According to ωB97X-D3(BJ), gaseous GeMe3(NCO)⁺ (doublet, cation of: (isocyanato)trimethylgermane) has a shortest centre–ligand Ge–C bond distance of 1.918 Å, a longest centre–ligand distance r_max(Ge–C) of 2.274 Å, a distance between the germanium and nitrogen atoms of 1.783 Å, a narrowest C–Ge–C angle of 100 degrees, a widest angle at germanium between two Ge–C bonds of 126 degrees and a minimum C-Ge-N angle of 96 degrees.